Calculated properties

With HSE06 hybrid DFT, we obtain for the Ge-N pair (GeLa–NO) in hexagonal lanthanum(III) oxide (P-3m1, no. 164) (remark: the host may rearrange around Ge_La–N_O(-2)) a transition level (0/2-) above Ev of 3.65 eV and a transition level (0/2-) below Ec of 1.66 eV.
With HSE06 hybrid DFT, we obtain for F at the Te position (FTe) in Sc2TeSe2 (Immm, no. 71) a donor level (+/0) above Ev of 1.32 eV and a donor level (+/0) below Ec of 0.02 eV.
Calculations on Ni at the Li position (NiLi) in GaLiK2F6 (Fm-3m, no. 225) with r2SCAN with HSE06 band edges (remark: further charges may be stable) yield a PL FWHM (300 K, hole capture, initial charge 0) of 0.80 eV.
With r2SCAN meta-GGA, we obtain for the (103) facet of tetragonal ErLiO2 (terminated by Er over O, from the bulk band edges) (remark: 4f levels left out) a CBM depth below vacuum of -0.80 eV.
With r2SCAN with HSE06 band edges, we obtain for an As-site vacancy (VAs) in CuAu-ordered Ga0.5Al0.5As (in the growth that favours it most) (remark: further charges may be stable) a formation energy (EF = Eg/2) of 3.09 eV.
With r2SCAN with HSE06 band edges, we obtain for Co at the Mo position (CoMo) in MoTeO6 (R-3, no. 148) (in equilibrium with the phases into which the crystal would decompose) (remark: further charges may be stable) a charge-state -3 formation energy (EF at the VB maximum) of 9.43 eV.
With r2SCAN with HSE06 band edges, we obtain for As on Ge's site in GeSi3 (P-4m2) (in the growth that favours it most) a formation energy (EF = Eg/2) of 0.33 eV.
Calculations on the (10-10) facet of Mg18Ba5Si13 (P-62m, no. 189) (terminated by Mg over MgSi and, on the other side, terminated by Ba over Si) with r2SCAN meta-GGA yield a mean surface excess energy per unit area of 0.79 J/m2 and a mean direction-averaged surface stress (tensile positive) of 0.5 N/m.